Simulation summary

A surface Al atom (bonded to F and 4 O, and to O of the adsorbate; 1.7 Å below the adsorbate-free surface's top heavy atom) beside intact adsorbed H2O on amorphous Al2O3 with 7.2 F per nm² (coverage 0.90 per nm²) was studied in HSE06 ΔSCF on r2SCAN+rVV10 geometries (remark: its lab check passed, but had no case like this; one small patch, and a learned potential made the glass; the surface is metastable, as it has a lower form; its calibration, in a metal, may not carry over; a bond of the surface opens), where its BE(Al 2p3/2) relative to E_vac of the surface prior to adsorption (single-line experimental calibration) equals 81.93 eV.
An Al atom (bonded to 3 I) of gaseous aluminium triiodide (AlI3) (molecule in isolation) was studied in r2SCAN ΔSCF on r2SCAN+rVV10 geometries (remark: its lab check passed, but lacked some of these elements; its calibration, in a metal, may not carry over), where its Al 2p3/2 binding energy (referenced to the vacuum level, calibrated to one measured line) equals 81.67 eV.
Within r2SCAN ΔSCF on r2SCAN+rVV10 geometries, a surface Al atom (bonded to 3 N, and to O of the adsorbate; 0.1 Å below the adsorbate-free surface's top heavy atom) beside intact adsorbed acetylacetone (enol) on AlN(10-10) (clean surface) (θ = 1.08 nm⁻²) (remark: its lab check passed, but had no case like this; its calibration, in a metal, may not carry over; at best metastable, as a reacted form is lower) is found to have a BE(Al 2p3/2) relative to E_vac of the surface prior to adsorption (single-line experimental calibration) of 78.08 eV.
Within PBEsol ΔSCF on r2SCAN+rVV10 geometries, a surface Al atom (bonded to 9 Al, and to Si of the adsorbate; 0.2 Å above the adsorbate-free surface's top heavy atom) beside reacted SiCl4 (split into Cl3Si (on Al) and Cl (on Al)) on bare Al(111) (coverage 0.91 per nm²) (remark: its lab check passed, but had no case like this; other products may be lower) is found to have an Al 2p3/2 core-electron binding energy (CEBE) from E_F on a scale anchored to one measured line of 72.64 eV and an Al 2p3/2 binding energy shift relative to the substrate peak of 0.00 eV.
Within r2SCAN ΔSCF on r2SCAN+rVV10 geometries, a surface Al atom (bonded to 6 Ru and Al, and to O of the adsorbate; 0.2 Å above the adsorbate-free surface's top heavy atom) beside reacted RuO4 (split into O2Ru (on Al and Ru) and 2 × O (on Al and Ru)) on RuAl(110) (clean surface) (θ = 1.00 nm⁻²) (remark: its lab check passed, but had no case like this; its calibration, in a metal, may not carry over; other products may be lower) is found to have an Al 2p3/2 core-electron binding energy (CEBE) from E_F on a scale anchored to one measured line of 72.11 eV.
Within r2SCAN ΔSCF on r2SCAN+rVV10 geometries, a surface Al atom (bonded to 6 Ni and 4 Al, and to Zn of the adsorbate; level with the adsorbate-free surface's top heavy atom) beside reacted ZnMe2 (split into CH3Zn (on Al and Ni) and CH3 (on Al and Ni)) on bare NiAl(110) (coverage 1.08 per nm²) (remark: its lab check passed, but had no case like this; its calibration, in a metal, may not carry over; other products may be lower) is found to have an Al 2p3/2 core-electron binding energy (CEBE) from E_F on a scale anchored to one measured line of 72.30 eV.
Within r2SCAN ΔSCF on r2SCAN+rVV10 geometries, an Al atom (bonded to 3 Br, and to O of the surface) of intact adsorbed AlBr3 on (101) surface of α-cristobalite SiO2 with a single-silanol density of 4.9 nm⁻² (θ = 0.61 nm⁻²) (remark: its lab check passed, but had no case like this; its calibration, in a metal, may not carry over) is found to have a BE(Al 2p3/2) relative to E_vac of the surface prior to adsorption (single-line experimental calibration) of 80.94 eV.
Within HSE06 ΔSCF on r2SCAN+rVV10 geometries, an Al atom (in AlClHO; bonded to O and Cl, and to 2 O of the surface) of the adsorbed product of the step O-AlMeCl* + H2O → O-AlCl(OH)* + CH4 (earlier: AlMe2Cl monomer binds at O-H and loses Me as CH4) on amorphous InGaZnO4 with a surface OH density of 6.9 nm⁻² (θ = 0.86 nm⁻²) (remark: its lab check passed, but had no case like this; one small patch, and a learned potential made the glass; the surface is metastable, as it has a lower form; its calibration, in a metal, may not carry over; the product may have lower forms) is found to have a BE(Al 2p3/2) relative to E_vac of the surface prior to adsorption (single-line experimental calibration) of 79.24 eV.
An Al atom (in C4H10Al; bonded to 2 C, and to 2 Ni of the surface) of reacted AlEt3 (split into C4H10Al (on Ni) and C2H5 (on Si)) on clean (010) face of orthorhombic NiSi (Pnma, shortest axis b) (θ = 0.89 nm⁻²) was studied in RPBE ΔSCF on r2SCAN+rVV10 geometries (remark: its lab check passed, but had no case like this; the thin slab distorts; the surface is metastable, as it has a lower form; its calibration, in a metal, may not carry over; other products may be lower), where its Al 2p3/2 core-electron binding energy (CEBE) from E_F on a scale anchored to one measured line equals 72.83 eV.
An Al atom (in AlCl2; bonded to 2 Cl, and to O and Ir of the surface) of reacted AlMeCl2 (split into AlCl2 (on Ir and O) and CH3 (on O)) on Ir(111), with a quarter layer of O in fcc hollows (2×2) (coverage 0.98 per nm²) was studied in r2SCAN ΔSCF on r2SCAN+rVV10 geometries (remark: its lab check passed, but had no case like this; its calibration, in a metal, may not carry over; other products may be lower), where its Al 2p3/2 core-electron binding energy (CEBE) from E_F on a scale anchored to one measured line equals 73.28 eV.
Within PBEsol ΔSCF on r2SCAN+rVV10 geometries, an Al atom (in C2H6Al; bonded to 2 C, and to 3 Rh of the surface) of reacted AlHMe2 (split into C2H6Al (on Rh) and H (on Rh)) on bare Rh(111) (coverage 1.01 per nm²) (remark: its lab check passed, but had no case like this; its calibration, in a metal, may not carry over; other products may be lower) is found to have an Al 2p3/2 core-electron binding energy (CEBE) from E_F on a scale anchored to one measured line of 72.42 eV.